Relaxed structures from a DFT study of Al(N(CH3)2)3 adsorbed on Al/Sc-terminated Al3Sc(111) precovered with 2.0 acac per nm²

They can include metastable forms and reference structures, such as a clean host or a free molecule. Learned potentials proposed many of the starting structures, and made any amorphous part.

A slab (Al85C26H46N3O8Sc28), relaxed in rev-vdW-DF2 with the first 56 atoms held:
196
Lattice="15.3199 0 0 -7.66 13.2674 0 0 0 27.5" pbc="T T F"
Sc 0 0 6
Al 7.66 0 6
Al 2.736 0.948 6
Al 10.396 0.948 6
Sc 5.471 1.895 6
Al 13.131 1.895 6
Al 0.547 2.843 6
Al 8.207 2.843 6
Al 3.283 3.791 6
Sc 10.943 3.791 6
Al -1.641 4.738 6
Al 6.019 4.738 6
Sc 1.094 5.686 6
Al 8.754 5.686 6
Al -3.83 6.634 6
Al 3.83 6.634 6
Al -1.094 7.581 6
Sc 6.566 7.581 6
Al 1.641 8.529 6
Al 9.301 8.529 6
Sc -3.283 9.477 6
Al 4.377 9.477 6
Al -0.547 10.424 6
Al 7.113 10.424 6
Al -5.471 11.372 6
Sc 2.189 11.372 6
Al -2.736 12.32 6
Al 4.924 12.32 6
Al 6.019 0.316 8.364
Al 13.678 0.316 8.364
Al 1.094 1.264 8.364
Sc 8.754 1.264 8.364
Al 3.83 2.211 8.364
Al 11.49 2.211 8.364
Sc -1.094 3.159 8.364
Al 6.566 3.159 8.364
Al 1.641 4.107 8.364
Al 9.301 4.107 8.364
Sc 4.377 5.054 8.364
Al 12.037 5.054 8.364
Al -0.547 6.002 8.364
Al 7.113 6.002 8.364
Al 2.189 6.95 8.364
Sc 9.848 6.95 8.364
Al -2.736 7.897 8.364
Al 4.924 7.897 8.364
Sc 0 8.845 8.364
Al 7.66 8.845 8.364
Al -4.924 9.793 8.364
Al 2.736 9.793 8.364
Al -2.189 10.74 8.364
Sc 5.471 10.74 8.364
Al 0.547 11.688 8.364
Al 8.207 11.688 8.364
Sc -4.377 12.636 8.364
Al 3.283 12.636 8.364
Sc -1.114 12.038 10.647
Sc 12.04 0.659 10.723
Sc 2.201 2.514 10.729
Al 9.82 2.509 10.743
Al 12.583 3.493 10.729
Al 2.723 5.388 10.738
Al 0.554 7.267 10.716
Sc 3.271 8.225 10.74
Al 6.012 9.173 10.716
Sc 8.754 10.146 10.717
Al -3.842 11.082 10.727
Al -6.039 12.94 10.728
Al 4.354 0.612 10.785
Al -0.557 1.586 10.751
Al 7.075 1.576 10.76
Al -0.035 4.384 10.803
Sc 7.679 4.446 10.835
Al 10.4 5.389 10.771
Al 5.452 6.293 10.812
Sc -2.156 6.363 10.805
Al 8.216 7.287 10.766
Al -4.37 8.228 10.768
Al -1.597 9.195 10.762
Al 1.106 10.13 10.839
Al 3.812 11.079 10.782
Al 6.543 11.985 10.808
Al 1.642 12.966 10.8
Al 4.903 3.464 10.854
Al 2.623 0.706 13.035
Al 9.297 8.584 12.996
Al -0.568 10.54 13.017
Al 10.365 1.021 13.131
Al 8.144 2.673 13.061
Al 0.552 2.755 13.066
Sc 10.893 3.817 13.119
Sc 1.01 5.666 13.129
Al 3.785 6.599 13.137
Sc 6.595 7.594 13.136
Sc -3.272 9.476 13.107
Al 4.518 9.505 13.052
Al -2.823 12.244 13.089
Al 4.903 12.303 13.09
Al 0.064 13.248 13.078
Al 13.129 1.997 13.154
Al 3.183 3.87 13.194
Al -1.716 4.686 13.16
Al 5.921 4.713 13.195
Al -3.809 6.694 13.169
Al 1.671 8.438 13.205
Al 7.086 10.433 13.208
Sc 7.581 13.256 13.248
Al -0.89 7.824 13.251
Sc 5.345 1.805 13.401
Al 8.928 5.893 13.399
Sc 2.223 11.355 13.481
Al -5.453 11.3 13.693
O 7.525 6.319 14.544
O -3.379 7.9 14.526
O -0.524 5.265 14.585
O 3.958 2.929 14.702
O 9.693 4.69 14.681
O 2.107 9.539 14.733
C -1.966 7.86 15.05
C 6.718 5.201 15.084
O 5.868 1.084 15.267
H -2.066 10.044 15.384
O 2.392 12.167 15.396
N 15.004 0.073 15.646
C 8.919 3.974 15.568
Al 7.682 11.466 15.63
C 7.581 4.164 15.696
H 5.082 6.499 15.716
N -5.718 11.068 15.734
H 13.285 1.33 15.815
H 10.284 2.324 15.795
C -1.183 5.539 15.761
H 8.927 9.036 15.794
H 5.276 12.848 15.833
H 1.612 0.937 15.88
H 1.747 3.732 15.921
H 6.044 8.986 15.895
C -1.795 9.111 15.916
H 0.26 2.071 16.019
C 3.724 2.922 16.009
C -1.853 6.687 15.958
C 2.159 9.323 16.041
H -4.622 12.876 16.013
C 5.799 5.779 16.149
H 2.808 7.286 16.052
H -4.656 9.24 16.105
C 13.653 0.345 16.168
H 1.052 7.485 16.172
H -0.743 9.231 16.222
C 0.592 1.046 16.263
H -1.579 3.509 16.308
C 9.673 9.686 16.279
C 9.71 3.035 16.421
H 7.071 3.51 16.41
H 2.987 4.905 16.365
C 5.462 1.203 16.482
C 2.671 3.858 16.508
C 2.016 7.91 16.504
H -3.783 11.406 16.545
C -4.769 11.901 16.498
H 5.231 4.975 16.638
C 2.485 11.727 16.596
C -1.159 4.424 16.758
H -2.417 9.045 16.829
C 4.433 2.088 16.867
H 6.394 6.299 16.921
H -2.391 6.774 16.913
C 6.179 9.323 16.937
C 2.362 10.362 16.937
H 10.437 3.605 17.025
N 6.759 10.643 16.971
H 9.058 2.463 17.095
H -0.129 4.191 17.069
H -1.569 12.55 17.181
H 11.041 0.265 17.326
H 13.648 0.358 17.278
H 0.612 0.953 17.372
H 5.178 9.302 17.421
H 9.459 9.694 17.363
C 6.158 0.338 17.493
H 7.231 0.589 17.511
H 6.809 8.566 17.459
H -5.119 12.067 17.535
H 2.46 3.69 17.572
H -1.745 4.685 17.649
H 2.08 7.843 17.598
C 2.698 12.749 17.68
H 4.17 2.131 17.924
H 1.738 13.239 17.919
H 2.433 10.097 17.991
C 6.887 11.13 18.328
H 7.371 12.121 18.355
H 5.744 0.448 18.503
H 3.092 12.299 18.6
H 5.898 11.232 18.828
H 7.495 10.449 18.968

A slab (Al85C26H46N3O8Sc28), relaxed in rev-vdW-DF2 with the first 56 atoms held:
196
Lattice="15.3199 0 0 -7.66 13.2674 0 0 0 27.5" pbc="T T F"
Sc 0 0 6
Al 7.66 0 6
Al 2.736 0.948 6
Al 10.396 0.948 6
Sc 5.471 1.895 6
Al 13.131 1.895 6
Al 0.547 2.843 6
Al 8.207 2.843 6
Al 3.283 3.791 6
Sc 10.943 3.791 6
Al -1.641 4.738 6
Al 6.019 4.738 6
Sc 1.094 5.686 6
Al 8.754 5.686 6
Al -3.83 6.634 6
Al 3.83 6.634 6
Al -1.094 7.581 6
Sc 6.566 7.581 6
Al 1.641 8.529 6
Al 9.301 8.529 6
Sc -3.283 9.477 6
Al 4.377 9.477 6
Al -0.547 10.424 6
Al 7.113 10.424 6
Al -5.471 11.372 6
Sc 2.189 11.372 6
Al -2.736 12.32 6
Al 4.924 12.32 6
Al 6.019 0.316 8.364
Al 13.678 0.316 8.364
Al 1.094 1.264 8.364
Sc 8.754 1.264 8.364
Al 3.83 2.211 8.364
Al 11.49 2.211 8.364
Sc -1.094 3.159 8.364
Al 6.566 3.159 8.364
Al 1.641 4.107 8.364
Al 9.301 4.107 8.364
Sc 4.377 5.054 8.364
Al 12.037 5.054 8.364
Al -0.547 6.002 8.364
Al 7.113 6.002 8.364
Al 2.189 6.95 8.364
Sc 9.848 6.95 8.364
Al -2.736 7.897 8.364
Al 4.924 7.897 8.364
Sc 0 8.845 8.364
Al 7.66 8.845 8.364
Al -4.924 9.793 8.364
Al 2.736 9.793 8.364
Al -2.189 10.74 8.364
Sc 5.471 10.74 8.364
Al 0.547 11.688 8.364
Al 8.207 11.688 8.364
Sc -4.377 12.636 8.364
Al 3.283 12.636 8.364
Sc 12.038 0.65 10.741
Al -0.545 1.567 10.738
Sc 2.194 2.514 10.662
Sc 7.689 4.464 10.745
Al 5.457 6.278 10.743
Al 8.223 7.304 10.681
Al -1.644 9.188 10.733
Al 6.014 9.181 10.687
Al -3.845 11.062 10.704
Al 3.861 11.066 10.743
Sc -1.102 12.048 10.686
Al 1.654 12.976 10.719
Al 4.364 0.64 10.79
Al 7.099 1.588 10.809
Al 9.837 2.524 10.787
Al 4.94 3.468 10.83
Al 12.534 3.491 10.759
Al -0.041 4.388 10.831
Al 2.744 5.372 10.814
Al 10.409 5.358 10.823
Sc -2.169 6.348 10.759
Al 0.579 7.262 10.824
Al -4.397 8.191 10.769
Al 1.09 10.121 10.757
Sc 8.757 10.133 10.77
Al 6.555 11.975 10.838
Al -6.009 12.942 10.774
Sc 3.288 8.219 10.861
Al 0.582 2.752 13.047
Al 8.159 2.76 13.01
Sc 6.598 7.589 12.955
Al -0.596 10.479 12.962
Al -2.873 12.223 13.007
Al 2.695 0.87 13.09
Al 13.228 1.96 13.073
Al 3.246 3.812 13.066
Al -1.74 4.675 13.126
Al 11.484 6.627 13.148
Al -1.05 7.737 13.101
Al 9.215 8.504 13.065
Sc -3.344 9.447 13.097
Al 4.564 9.53 13.095
Sc 2.21 11.344 13.106
Al 10.31 0.877 13.153
Al 6.054 4.765 13.194
Al 8.763 5.829 13.201
Al 4.88 12.325 13.163
Al 0.077 13.209 13.172
Sc 1.05 5.666 13.261
Al 1.502 8.597 13.334
Al 7.11 10.419 13.332
Sc 7.629 13.264 13.261
Al 3.999 6.52 13.393
Sc 5.456 1.831 13.474
Sc 10.861 3.749 13.5
Al -5.421 11.379 13.605
O -3.403 7.852 14.505
O -0.573 5.157 14.554
O 1.616 7.229 14.581
O 6.697 0.472 14.713
O 2.018 9.886 14.669
O 9.432 4.889 14.753
C -1.968 7.767 14.988
C 2.957 7.032 15.155
H -1.936 9.959 15.306
O 4.832 2.331 15.387
O 11.197 2.916 15.384
C 3.001 9.559 15.587
N 15.192 0.146 15.666
C -1.176 5.471 15.749
N -5.499 11.194 15.672
Al 7.89 11.549 15.687
H 13.464 1.392 15.814
H 2.561 4.971 15.761
C 3.449 8.289 15.762
C -1.689 9.014 15.831
H 9.219 9.149 15.791
H 3.57 11.617 15.806
H -4.414 13.021 15.844
H 1.799 1.029 15.855
H 7.159 5.772 15.941
C -1.861 6.612 15.919
H 5.472 12.914 15.893
C 6.844 0.31 16.019
H 0.453 2.165 15.963
C 9.091 4.843 16.03
H 0.056 11.61 16.04
H -0.613 9.057 16.07
H -4.369 9.415 16.066
H 1.22 12.935 16.085
C 13.847 0.426 16.195
C 0.781 1.147 16.241
C 2.876 5.931 16.206
H 6.624 8.895 16.223
C -5.368 9.834 16.248
H 8.491 6.873 16.321
H -1.475 3.462 16.415
C 3.428 10.718 16.434
H -3.527 11.583 16.369
C -4.523 12.059 16.363
C 10.62 2.949 16.533
C 8.105 5.857 16.508
H 4.254 8.166 16.492
C 0.234 12.612 16.465
C 5.081 1.968 16.593
H 3.868 5.77 16.657
C -1.048 4.406 16.789
H -2.258 8.993 16.78
C 6.056 1.004 16.927
C 9.63 3.888 16.882
H -2.362 6.737 16.89
H 0.015 4.22 17.016
H 2.162 6.205 17.006
H 4.37 10.518 16.959
H 11.027 0.918 17.063
N 7.124 10.723 17.134
C 6.788 9.324 17.227
H 2.645 10.952 17.177
H 13.853 0.472 17.304
H -5.556 9.858 17.338
H 0.806 1.09 17.351
H 3.216 2.624 17.416
H -4.821 12.245 17.413
C 11.053 1.915 17.535
H 7.901 5.742 17.58
H 0.273 12.542 17.559
C 4.286 2.65 17.672
H 4.572 3.714 17.722
H -1.565 4.697 17.713
H 7.581 8.724 17.731
H 12.096 2.094 17.839
H 5.862 9.162 17.82
H 9.259 3.875 17.907
H 6.212 0.787 17.984
H 10.418 1.914 18.43
H 7.598 12.361 18.387
C 7.281 11.308 18.451
H 4.44 2.194 18.658
H 6.333 11.283 19.031
H 8.04 10.771 19.066

A slab (Al85C26H46N3O8Sc28), relaxed in rev-vdW-DF2 with the first 56 atoms held:
196
Lattice="15.3199 0 0 -7.66 13.2674 0 0 0 27.5" pbc="T T F"
Sc 0 0 6
Al 7.66 0 6
Al 2.736 0.948 6
Al 10.396 0.948 6
Sc 5.471 1.895 6
Al 13.131 1.895 6
Al 0.547 2.843 6
Al 8.207 2.843 6
Al 3.283 3.791 6
Sc 10.943 3.791 6
Al -1.641 4.738 6
Al 6.019 4.738 6
Sc 1.094 5.686 6
Al 8.754 5.686 6
Al -3.83 6.634 6
Al 3.83 6.634 6
Al -1.094 7.581 6
Sc 6.566 7.581 6
Al 1.641 8.529 6
Al 9.301 8.529 6
Sc -3.283 9.477 6
Al 4.377 9.477 6
Al -0.547 10.424 6
Al 7.113 10.424 6
Al -5.471 11.372 6
Sc 2.189 11.372 6
Al -2.736 12.32 6
Al 4.924 12.32 6
Al 6.019 0.316 8.364
Al 13.678 0.316 8.364
Al 1.094 1.264 8.364
Sc 8.754 1.264 8.364
Al 3.83 2.211 8.364
Al 11.49 2.211 8.364
Sc -1.094 3.159 8.364
Al 6.566 3.159 8.364
Al 1.641 4.107 8.364
Al 9.301 4.107 8.364
Sc 4.377 5.054 8.364
Al 12.037 5.054 8.364
Al -0.547 6.002 8.364
Al 7.113 6.002 8.364
Al 2.189 6.95 8.364
Sc 9.848 6.95 8.364
Al -2.736 7.897 8.364
Al 4.924 7.897 8.364
Sc 0 8.845 8.364
Al 7.66 8.845 8.364
Al -4.924 9.793 8.364
Al 2.736 9.793 8.364
Al -2.189 10.74 8.364
Sc 5.471 10.74 8.364
Al 0.547 11.688 8.364
Al 8.207 11.688 8.364
Sc -4.377 12.636 8.364
Al 3.283 12.636 8.364
Sc 12.031 0.654 10.706
Al 9.822 2.508 10.738
Al 12.602 3.489 10.745
Al 10.389 5.378 10.743
Al 0.562 7.256 10.725
Al -4.372 8.233 10.749
Sc 3.282 8.23 10.738
Al 6.019 9.177 10.711
Sc 8.753 10.153 10.712
Al -3.84 11.083 10.732
Sc -1.109 12.027 10.657
Al -6.046 12.95 10.735
Al 4.355 0.607 10.781
Al -0.57 1.612 10.782
Al 7.072 1.573 10.756
Sc 2.19 2.518 10.77
Al -0.009 4.404 10.781
Sc 7.676 4.443 10.829
Al 2.724 5.394 10.755
Al 5.456 6.292 10.81
Sc -2.162 6.356 10.788
Al 8.213 7.287 10.759
Al -1.582 9.185 10.769
Al 1.107 10.127 10.845
Al 3.822 11.084 10.78
Al 6.547 11.998 10.819
Al 1.641 12.96 10.79
Al 4.901 3.466 10.854
Al 2.649 0.699 13.038
Al 9.295 8.578 12.969
Al 4.533 9.521 13.044
Al 10.365 1.029 13.117
Al 8.147 2.676 13.053
Al 0.466 2.845 13.125
Sc 10.879 3.814 13.109
Al -1.734 4.686 13.094
Al 3.817 6.611 13.125
Al 11.446 6.705 13.097
Sc 6.599 7.602 13.134
Sc -3.259 9.451 13.095
Al -0.569 10.518 13.064
Al -2.809 12.222 13.1
Al 4.927 12.32 13.1
Al 0.066 13.245 13.067
Al 13.099 1.967 13.193
Al 3.224 3.856 13.202
Al 5.935 4.71 13.199
Al -0.878 7.763 13.199
Al 1.684 8.493 13.182
Al 7.096 10.446 13.214
Sc 15.264 0.006 13.276
Sc 1.042 5.676 13.276
Sc 5.36 1.795 13.384
Al 8.909 5.877 13.375
Sc 2.233 11.377 13.449
Al -5.434 11.281 13.67
O 7.534 6.326 14.54
O -3.358 7.851 14.472
O 3.995 2.916 14.712
O 9.709 4.709 14.677
O 2.165 9.574 14.718
C -1.971 7.642 14.97
C 6.734 5.204 15.085
O 0.3 5.731 15.137
O 5.904 1.052 15.236
O 2.419 12.223 15.349
C 8.942 3.988 15.566
C -1.943 6.313 15.635
H -1.816 9.741 15.599
Al 7.742 11.44 15.639
N 15.133 0.054 15.671
C 7.603 4.171 15.695
H 5.1 6.494 15.723
H 8.909 8.982 15.738
N -5.664 10.992 15.711
H 10.32 2.348 15.792
C -0.846 5.521 15.792
H 1.802 0.771 15.876
H 13.491 1.402 15.916
H 6.035 9.005 15.911
H 5.39 12.941 15.895
C 3.788 2.907 16.024
H 1.819 3.75 15.986
C -1.692 8.723 16.015
H -4.661 9.12 16.028
C 2.305 9.376 16.025
H -4.46 12.731 16.008
H 0.55 1.995 16.082
H -0.697 3.417 16.108
H 3.147 7.422 16.067
C 13.812 0.391 16.234
C 5.825 5.783 16.156
H -2.85 6.046 16.194
H 1.39 7.427 16.16
C 9.685 9.595 16.223
C 0.803 0.943 16.29
C 9.738 3.053 16.418
H 7.097 3.515 16.41
H 3.08 4.898 16.39
H -0.654 8.644 16.373
C 5.512 1.161 16.457
C 2.761 3.854 16.545
C 2.289 7.965 16.503
H -3.705 11.205 16.501
C -4.661 11.758 16.477
C 2.566 11.797 16.549
C -0.875 4.329 16.699
H 5.268 4.981 16.66
C 4.502 2.057 16.863
H 6.427 6.314 16.914
H -2.367 8.61 16.885
C 2.507 10.432 16.9
H 10.459 3.626 17.026
C 6.211 9.325 16.953
N 6.817 10.633 16.987
H 9.088 2.475 17.088
H -1.496 12.496 17.098
H 11.138 0.339 17.249
H -1.844 4.234 17.206
H 13.832 0.373 17.343
H 9.487 9.587 17.311
C 6.206 0.272 17.449
H 0.844 0.82 17.394
H 6.843 8.548 17.442
H 7.275 0.541 17.494
H -0.079 4.399 17.458
H 5.228 9.315 17.47
H -4.988 11.925 17.521
H 2.574 3.694 17.615
H 2.356 7.917 17.598
C 2.789 12.833 17.616
H 9.495 0.068 17.848
H 4.255 2.095 17.925
H 2.641 10.177 17.951
C 6.991 11.097 18.348
H 7.5 12.075 18.377
H 5.775 0.341 18.456
H 3.183 12.395 18.542
H 6.018 11.216 18.874
H 7.598 10.393 18.962

A slab (Al85C26H46N3O8Sc28), relaxed in rev-vdW-DF2 with the first 56 atoms held:
196
Lattice="15.3199 0 0 -7.66 13.2674 0 0 0 27.5" pbc="T T F"
Sc 0 0 6
Al 7.66 0 6
Al 2.736 0.948 6
Al 10.396 0.948 6
Sc 5.471 1.895 6
Al 13.131 1.895 6
Al 0.547 2.843 6
Al 8.207 2.843 6
Al 3.283 3.791 6
Sc 10.943 3.791 6
Al -1.641 4.738 6
Al 6.019 4.738 6
Sc 1.094 5.686 6
Al 8.754 5.686 6
Al -3.83 6.634 6
Al 3.83 6.634 6
Al -1.094 7.581 6
Sc 6.566 7.581 6
Al 1.641 8.529 6
Al 9.301 8.529 6
Sc -3.283 9.477 6
Al 4.377 9.477 6
Al -0.547 10.424 6
Al 7.113 10.424 6
Al -5.471 11.372 6
Sc 2.189 11.372 6
Al -2.736 12.32 6
Al 4.924 12.32 6
Al 6.019 0.316 8.364
Al 13.678 0.316 8.364
Al 1.094 1.264 8.364
Sc 8.754 1.264 8.364
Al 3.83 2.211 8.364
Al 11.49 2.211 8.364
Sc -1.094 3.159 8.364
Al 6.566 3.159 8.364
Al 1.641 4.107 8.364
Al 9.301 4.107 8.364
Sc 4.377 5.054 8.364
Al 12.037 5.054 8.364
Al -0.547 6.002 8.364
Al 7.113 6.002 8.364
Al 2.189 6.95 8.364
Sc 9.848 6.95 8.364
Al -2.736 7.897 8.364
Al 4.924 7.897 8.364
Sc 0 8.845 8.364
Al 7.66 8.845 8.364
Al -4.924 9.793 8.364
Al 2.736 9.793 8.364
Al -2.189 10.74 8.364
Sc 5.471 10.74 8.364
Al 0.547 11.688 8.364
Al 8.207 11.688 8.364
Sc -4.377 12.636 8.364
Al 3.283 12.636 8.364
Sc 12.035 0.613 10.674
Al 0.014 4.412 10.723
Sc 7.673 4.447 10.687
Al 2.74 5.369 10.713
Al 10.398 5.37 10.746
Al -4.388 8.216 10.739
Sc 3.324 8.218 10.721
Sc 8.776 10.123 10.684
Al -3.817 11.056 10.72
Al 3.836 11.078 10.722
Al 4.401 0.644 10.75
Al -0.54 1.542 10.752
Al 7.118 1.615 10.772
Sc 2.232 2.511 10.765
Al 9.833 2.513 10.783
Al 12.621 3.447 10.806
Al 4.924 3.525 10.771
Sc -2.177 6.279 10.84
Al 5.499 6.341 10.773
Al 0.556 7.26 10.765
Al 8.23 7.294 10.832
Al -1.617 9.155 10.779
Al 1.112 10.091 10.783
Sc -1.039 11.988 10.81
Al 6.552 11.967 10.773
Al -5.987 12.94 10.767
Al 1.635 13.004 10.797
Al 6.034 9.175 10.867
Al -2.778 12.34 12.939
Al 0.518 2.779 12.969
Al 6.006 4.769 13.021
Al 3.755 6.497 13.044
Al 1.693 8.47 13.047
Al 10.415 0.989 13.128
Al 13.107 1.769 13.102
Sc 10.974 3.811 13.148
Sc 1.035 5.608 13.136
Al 8.827 5.682 13.105
Al 11.359 6.754 13.071
Al -1.026 7.624 13.143
Sc -3.274 9.512 13.127
Al -5.451 11.371 13.142
Sc 2.168 11.403 13.123
Sc 7.651 13.224 13.122
Al 2.733 0.799 13.24
Sc 5.378 1.96 13.176
Al 8.195 2.919 13.238
Al 9.306 8.565 13.225
Al 4.323 9.586 13.203
Al 7.165 10.46 13.173
Al 4.931 12.289 13.239
Al 7.699 0.25 13.286
Al 3.301 3.893 13.257
Al -0.484 10.256 13.345
Al -1.575 4.431 13.439
Sc 6.531 7.614 13.44
O 1.124 1.387 14.353
O 3.873 1.382 14.579
O -0.465 5.367 14.606
O 0.632 11.12 14.552
O 12.318 4.445 14.719
O 4.986 8.579 14.705
O -1.891 10.132 14.664
C -0.972 6.686 15.035
C 3.628 2.749 15.073
C 0.117 12.4 15.074
O 7.007 6.855 15.311
C 1.214 2.13 15.545
H 5.766 3.057 15.504
C 12.108 5.542 15.529
C -2.096 11.185 15.54
C -2.324 6.57 15.619
H 1.017 7.308 15.645
C -1.227 12.221 15.666
H 2.095 13.057 15.713
H -0.891 2.489 15.809
C 2.345 2.813 15.815
H 9.987 5.224 15.769
H -4.214 10.852 15.751
H 2.564 8.937 15.898
C 4.776 3.13 15.998
C 4.651 8.46 15.983
C -0.005 7.262 16.059
C 1.086 12.91 16.133
H 3.612 10.318 16.226
H 4.667 4.177 16.321
H -2.619 7.401 16.267
H -0.297 8.288 16.333
H -6.651 11.795 16.341
C -0.02 2.114 16.377
C 10.882 5.44 16.382
C 3.47 9.247 16.447
H 8.953 9.256 16.402
C -3.32 11.031 16.379
H -1.537 13.016 16.35
H 8.411 0.617 16.522
C 6.47 6.827 16.476
H 5.867 12.063 16.492
H -0.264 1.087 16.69
H 2.329 3.454 16.701
H 4.121 12.293 16.736
C 5.347 7.609 16.833
H 4.793 2.474 16.889
H 10.711 6.372 16.939
H 0.019 6.638 16.972
H -3.213 10.157 17.046
H -3.498 11.924 16.991
H 1.152 12.197 16.976
H 10.998 4.609 17.099
H 7.048 4.861 17.075
C 5.112 12.384 17.227
H 0.111 2.737 17.272
H 12.919 0.199 17.424
C -6.75 11.732 17.448
C 7.09 5.889 17.473
H 3.302 9.122 17.524
C 8.83 9.335 17.505
H 8.158 6.129 17.601
H 7.94 12.569 17.784
H 4.983 7.527 17.856
H 8.379 8.396 17.856
H 9.847 9.406 17.944
N 8.004 10.467 17.877
H -5.739 11.889 17.875
H 6.591 5.923 18.45
N 5.188 11.595 18.443
Al 6.437 10.345 18.728
H 3.134 11.762 18.983
C 4.149 11.961 19.387
H 4.188 13.043 19.63
H 4.085 9.048 19.865
N 6.193 9.087 19.984
H 4.833 7.468 20.226
H 4.256 11.405 20.329
C 4.911 8.562 20.405
H 8.258 8.87 20.359
H 7.324 7.354 20.496
C 7.295 8.449 20.681
H 4.738 8.715 21.49
H 7.217 8.587 21.778

A slab (Al84C20H28O8Sc28), relaxed in rev-vdW-DF2 with the first 56 atoms held:
168
Lattice="15.3199 0 0 -7.66 13.2674 0 0 0 27.5" pbc="T T F"
Sc 0 0 6
Al 7.66 0 6
Al 2.736 0.948 6
Al 10.396 0.948 6
Sc 5.471 1.895 6
Al 13.131 1.895 6
Al 0.547 2.843 6
Al 8.207 2.843 6
Al 3.283 3.791 6
Sc 10.943 3.791 6
Al -1.641 4.738 6
Al 6.019 4.738 6
Sc 1.094 5.686 6
Al 8.754 5.686 6
Al -3.83 6.634 6
Al 3.83 6.634 6
Al -1.094 7.581 6
Sc 6.566 7.581 6
Al 1.641 8.529 6
Al 9.301 8.529 6
Sc -3.283 9.477 6
Al 4.377 9.477 6
Al -0.547 10.424 6
Al 7.113 10.424 6
Al -5.471 11.372 6
Sc 2.189 11.372 6
Al -2.736 12.32 6
Al 4.924 12.32 6
Al 6.019 0.316 8.364
Al 13.678 0.316 8.364
Al 1.094 1.264 8.364
Sc 8.754 1.264 8.364
Al 3.83 2.211 8.364
Al 11.49 2.211 8.364
Sc -1.094 3.159 8.364
Al 6.566 3.159 8.364
Al 1.641 4.107 8.364
Al 9.301 4.107 8.364
Sc 4.377 5.054 8.364
Al 12.037 5.054 8.364
Al -0.547 6.002 8.364
Al 7.113 6.002 8.364
Al 2.189 6.95 8.364
Sc 9.848 6.95 8.364
Al -2.736 7.897 8.364
Al 4.924 7.897 8.364
Sc 0 8.845 8.364
Al 7.66 8.845 8.364
Al -4.924 9.793 8.364
Al 2.736 9.793 8.364
Al -2.189 10.74 8.364
Sc 5.471 10.74 8.364
Al 0.547 11.688 8.364
Al 8.207 11.688 8.364
Sc -4.377 12.636 8.364
Al 3.283 12.636 8.364
Sc -1.102 12.045 10.649
Sc 12.051 0.65 10.737
Sc 2.204 2.524 10.728
Al 9.837 2.511 10.743
Al 12.582 3.484 10.733
Al 2.725 5.388 10.743
Al 0.548 7.269 10.72
Sc 3.268 8.231 10.744
Al 6.016 9.18 10.734
Sc 8.742 10.121 10.665
Al -6 12.922 10.733
Al 4.364 0.625 10.764
Al -0.554 1.603 10.754
Al 7.087 1.58 10.75
Al 4.904 3.474 10.842
Al -0.028 4.386 10.807
Sc 7.68 4.444 10.826
Al 10.401 5.38 10.773
Al 5.456 6.303 10.81
Sc -2.158 6.355 10.809
Al 8.224 7.28 10.783
Al -4.374 8.222 10.793
Al -1.612 9.2 10.792
Al 1.097 10.124 10.85
Al -3.85 11.075 10.752
Al 3.827 11.075 10.789
Al 6.529 11.971 10.767
Al 1.662 12.957 10.786
Al 8.174 2.682 13.033
Al -0.585 10.553 13.046
Sc 7.647 13.235 13.044
Al 2.652 0.77 13.066
Al 10.383 1.018 13.127
Al 0.584 2.712 13.139
Sc 10.912 3.806 13.139
Al -1.701 4.658 13.149
Sc 1.02 5.656 13.122
Al 3.78 6.598 13.134
Sc 6.598 7.602 13.139
Al 9.272 8.62 13.068
Al 4.541 9.516 13.07
Al -2.822 12.27 13.079
Al 0.104 13.244 13.056
Al 3.195 3.852 13.23
Al 5.91 4.721 13.178
Al -3.815 6.682 13.162
Al 1.655 8.434 13.203
Sc -3.302 9.487 13.174
Al 4.995 12.325 13.184
Sc 5.387 1.815 13.341
Al 13.169 1.928 13.274
Al -0.91 7.826 13.284
Al 7.122 10.446 13.254
Al -5.497 11.355 13.254
Al 8.928 5.886 13.408
Sc 2.249 11.351 13.452
O 7.519 6.311 14.538
O -3.424 7.86 14.539
O -0.522 5.297 14.554
O 4.019 2.848 14.708
O 9.665 4.654 14.679
O 2.091 9.541 14.718
O 6.004 1.024 15.147
C 6.694 5.205 15.069
C -2.019 7.837 15.074
H -2.147 10.021 15.415
O 2.489 12.154 15.354
C 8.876 3.952 15.566
C 7.54 4.162 15.69
C -1.172 5.525 15.745
H 5.085 6.549 15.669
H 10.214 2.28 15.809
C 3.803 2.736 16.013
C -1.876 6.649 15.966
H 2.671 7.251 16.035
C -1.907 9.083 15.956
C 2.155 9.329 16.025
C 5.758 5.796 16.115
H 1.707 3.072 16.176
H -1.384 3.45 16.245
H 2.676 4.553 16.219
H 0.937 7.566 16.196
H -0.88 9.208 16.335
C 5.625 1.073 16.376
C 9.647 3.004 16.426
H 7.02 3.517 16.405
C 1.935 7.929 16.501
C 2.647 3.505 16.563
H 5.136 5.007 16.564
C 2.63 11.714 16.55
C -1.066 4.394 16.72
C 4.576 1.906 16.818
H -2.599 9.006 16.816
H 6.342 6.281 16.918
H -2.406 6.709 16.927
C 2.441 10.361 16.908
H 10.381 3.564 17.031
H -0.021 4.259 17.042
H 8.979 2.451 17.1
H -1.585 12.373 17.065
H 7.425 0.238 17.176
C 6.337 0.148 17.319
H 3.978 13.191 17.289
H 9.938 0.266 17.629
H -1.686 4.581 17.606
H 2.02 7.865 17.593
C 3.025 12.725 17.589
H 2.629 3.475 17.66
H 4.324 1.878 17.878
H 2.531 10.099 17.962
H 6.08 0.332 18.37
H 3.135 12.284 18.587
